First-principles data

compound	system	method	remark	result
2-atom Ta cluster on the hydroxylated α-Al2O3(0001) surface (bridging OH density 15.3 nm⁻²)	lowest total energy among the structures sampled, no cluster-surface reaction	HSE06+D3(BJ)//r2SCAN+rVV10	the same calculation in r2SCAN+rVV10 missed its lab check; rests on an intact structure that is metastable against reacting with the surface	Eb/n relative to isolated adatoms (positive = attractive) 1.45 eV; E_detach (one atom to an isolated adatom) 2.89 eV; average binding energy per atom of the supported cluster, free-atom reference (positive = bound) 3.02 eV
a 2-atom Co cluster on bare ZrN(100)	lowest form found, unreacted with the surface	r2SCAN+rVV10	this method missed its lab check	Eb/n relative to isolated adatoms (positive = attractive) 0.40 eV; E_detach (one atom to an isolated adatom) 0.79 eV; average binding energy per atom of the supported cluster, free-atom reference (positive = bound) 3.35 eV
Cu_2 on Si(100)-(2×1) fully terminated by Cl at one Cl per dimer atom	lowest total energy among the structures sampled, no cluster-surface reaction	r2SCAN+rVV10	this method missed its lab check; an atom lies within the surface; rests on an intact structure that is metastable against reacting with the surface	Eb/n relative to isolated adatoms (positive = attractive) 0.33 eV; E_detach (one atom to an isolated adatom) 0.67 eV; excess energy per atom relative to the bulk metal 1.59 eV; average binding energy per atom of the supported cluster, free-atom reference (positive = bound) 2.55 eV
a 3-atom Ta cluster on monolayer 1T-PtSe2	lowest form found, including any reaction with the surface	rev-vdW-DF2	the same calculation in r2SCAN+rVV10 missed its lab check; an atom lies within the surface; it reacts with the surface, and a lower structure may well be missing	Eb/n relative to isolated adatoms (positive = attractive) 0.99 eV; excess energy per atom relative to the bulk metal -0.18 eV; average binding energy per atom of the supported cluster, free-atom reference (positive = bound) 8.44 eV
Ni2 cluster adsorbed on clean GaAs(110)	lowest energy found, reactions with the surface allowed	PBEsol	the same calculation in r2SCAN+rVV10 missed its lab check; an atom lies within the surface; it reacts with the surface, and a lower structure may well be missing	Eb/n relative to isolated adatoms (positive = attractive) 0.01 eV; excess energy per atom relative to the bulk metal 0.83 eV; average binding energy per atom of the supported cluster, free-atom reference (positive = bound) 4.62 eV
6-atom Rh cluster on α-SiO2(101) (cristobalite) with a surface F density of 4.9 nm⁻²	lowest total energy among the structures sampled, no cluster-surface reaction	HSE06+D3(BJ)//r2SCAN+rVV10	the same calculation in r2SCAN+rVV10 missed its lab check; an atom lies within the surface	Eb/n relative to isolated adatoms (positive = attractive) 1.97 eV
a 3-atom Ta cluster on a free monolayer of MoS2, with one top S in 16 missing	lowest form found, unreacted with the surface	PBEsol	the same calculation in r2SCAN+rVV10 missed its lab check; each separated part has a vacancy of its own; rests on an intact structure that is metastable against reacting with the surface; the flat form isn't level	Eb/n relative to isolated adatoms (positive = attractive) -0.30 eV
cluster of 3 Al atoms on Ru(0001) precovered with 0.25 ML of O at hcp sites in a (2×2) pattern	lowest total energy among the structures sampled, no cluster-surface reaction	r2SCAN+rVV10	this method missed its lab check; rests on an intact structure that is metastable against reacting with the surface; the slab's magnetism may be an artefact	Eb/n relative to isolated adatoms (positive = attractive) 0.10 eV; E_detach (one atom to an isolated adatom) 0.32 eV; excess energy per atom relative to the bulk metal -0.47 eV; average binding energy per atom of the supported cluster, free-atom reference (positive = bound) 4.21 eV
4-atom In nucleus on a Cu(111) substrate	lowest total energy among the structures sampled, no cluster-surface reaction	PBEsol	the same calculation in r2SCAN+rVV10 missed its lab check	Eb/n relative to isolated adatoms (positive = attractive) 0.07 eV; E_detach (one atom to an isolated adatom) 0.17 eV; average binding energy per atom of the supported cluster, free-atom reference (positive = bound) 2.99 eV; fragmentation energy into adsorbed clusters of 2 and 2 atoms 0.26 eV
Au5 cluster adsorbed on the bare (100) surface of distorted cubic TaN	lowest total energy among the structures sampled, no cluster-surface reaction	RPBE	the same calculation in r2SCAN+rVV10 missed its lab check; the thin slab's layers came apart, and that gain counts as binding; a larger cell may hold a lower, longer shape; a cluster reacted with the surface in this method; a soft, vacancy-free slab, unlike the real crystal	Eb/n relative to isolated adatoms (positive = attractive) 0.25 eV; E_detach (one atom to an isolated adatom) 0.72 eV; excess energy per atom relative to the bulk metal -0.13 eV; average binding energy per atom of the supported cluster, free-atom reference (positive = bound) 2.59 eV; fragmentation energy into adsorbed clusters of 3 and 2 atoms 0.94 eV
Co_2 on clean monoclinic HfO2(-111)	lowest total energy among the structures sampled, no cluster-surface reaction	PBEsol	the same calculation in r2SCAN+rVV10 missed its lab check; rests on an intact structure that is metastable against reacting with the surface	Eb/n relative to isolated adatoms (positive = attractive) 1.03 eV; E_detach (one atom to an isolated adatom) 2.06 eV
a 5-atom Ta cluster on bare tetragonal W2N(001), of the β-Mo2N type	lowest form found, unreacted with the surface	r2SCAN+rVV10	this method missed its lab check; rests on an intact structure that is metastable against reacting with the surface; the slab's magnetism may be an artefact; the surface is metastable, as it has a lower form	Eb/n relative to isolated adatoms (positive = attractive) 0.84 eV; E_detach (one atom to an isolated adatom) 1.02 eV; excess energy per atom relative to the bulk metal 0.75 eV; average binding energy per atom of the supported cluster, free-atom reference (positive = bound) 7.56 eV; fragmentation energy into adsorbed clusters of 3 and 2 atoms 1.96 eV
a 4-atom Ti cluster on bare AlN(10-10)	lowest form found, unreacted with the surface	HSE06+D3(BJ)//r2SCAN+rVV10	the same calculation in r2SCAN+rVV10 missed its lab check; the program warned about an electronic state; the flat form isn't level	Eb/n relative to isolated adatoms (positive = attractive) 0.34 eV; average binding energy per atom of the supported cluster, free-atom reference (positive = bound) 3.89 eV
a 6-atom Pt cluster on bare β-Si3N4(0001)	lowest form found, unreacted with the surface	r2SCAN+rVV10	this method missed its lab check; the surface is metastable, as it has a lower form; the flat form isn't level	Eb/n relative to isolated adatoms (positive = attractive) 0.05 eV; E_detach (one atom to an isolated adatom) 0.17 eV; excess energy per atom relative to the bulk metal 0.47 eV; average binding energy per atom of the supported cluster, free-atom reference (positive = bound) 5.64 eV; fragmentation energy into adsorbed clusters of 4 and 2 atoms -0.55 eV; fragmentation energy into adsorbed clusters of 3 and 3 atoms -1.41 eV
W_3 cluster on a 1T-HfS2 monolayer	lowest total energy among the structures sampled, no cluster-surface reaction	r2SCAN+rVV10	this method missed its lab check; rests on an intact structure that is metastable against reacting with the surface	Eb/n relative to isolated adatoms (positive = attractive) 0.25 eV; E_detach (one atom to an isolated adatom) 1.50 eV; excess energy per atom relative to the bulk metal 3.77 eV; average binding energy per atom of the supported cluster, free-atom reference (positive = bound) 4.58 eV
Au_2/ML-WSe2 (ML = monolayer)	lowest total energy among the structures sampled, no cluster-surface reaction	PBEsol	the same calculation in r2SCAN+rVV10 missed its lab check	Eb/n relative to isolated adatoms (positive = attractive) 0.94 eV; E_detach (one atom to an isolated adatom) 1.88 eV; excess energy per atom relative to the bulk metal 1.78 eV; average binding energy per atom of the supported cluster, free-atom reference (positive = bound) 1.95 eV